Computed values

* sinoite (Si$_2$N$_2$O), substitutional nickel on the silicon site, charge -2, spin 1, about C1 symmetry, nucleus: Ni with 1 O at 1.88 Å and 3 N at 1.93 to 1.96 Å, part of the defect and with the most spin: DD-PBE0 on HSE06 geometries (remark: transition-metal guests' couplings missed their lab check; the orbital term is left out, and may be large) b(⁶¹Ni) (A∥ = a$_{iso}$ + 2b) 10.2 MHz
* wurtzite AlN (P63mc), Ni on Al's site, charge +1, spin 1, about C3v symmetry, nucleus: Ni with 4 N at 1.89 to 1.93 Å, part of the defect and with the most spin: PBEsol on HSE06 geometries (remark: transition-metal guests' couplings missed their lab check; may be spin-contaminated; the orbital term is left out, and may be large) b(⁶¹Ni) (A∥ = a$_{iso}$ + 2b) 33.6 MHz
* tetragonal SrTiO$_3$ (No. 140), substitutional nickel on the titanium site, charge -1, spin 1/2, about C1 symmetry, nucleus: Ni with 6 O at 1.90 to 2.06 Å, part of the defect and with the most spin: PBEsol on HSE06 geometries (remark: transition-metal guests' couplings missed their lab check; some of the distortion may be the host's own; the orbital term is left out, and may be large) b(⁶¹Ni) (A∥ = a$_{iso}$ + 2b) -66.2 MHz
* 3C-SiC (No. 216), substitutional nickel on the silicon site, 3C polytype, charge -1, spin 3/2, about Td symmetry, nucleus: Ni with 4 C at 1.98 Å, part of the defect and with the most spin: DD-PBE0 on HSE06 geometries (remark: transition-metal guests' couplings missed their lab check; the orbital term is left out, and may be large) b(⁶¹Ni) (A∥ = a$_{iso}$ + 2b) 0.00 MHz
* BN (F-43m), Ni on B's site, charge 0, spin 3/2, about Td symmetry, nucleus: Ni with 4 N at 1.79 Å, part of the defect and with the most spin: PBEsol on HSE06 geometries (remark: transition-metal guests' couplings missed their lab check; the orbital term is left out, and may be large) b(⁶¹Ni) (A∥ = a$_{iso}$ + 2b) 0.00 MHz
* monoclinic ZrO$_2$ (No. 14), substitutional nickel on the zirconium site, charge -1, spin 1/2, about C1 symmetry, nucleus: Ni with 6 O at 1.86 to 2.19 Å, part of the defect and with the most spin: PBEsol on HSE06 geometries (remark: transition-metal guests' couplings missed their lab check; the orbital term is left out, and may be large) b(⁶¹Ni) (A∥ = a$_{iso}$ + 2b) -64.8 MHz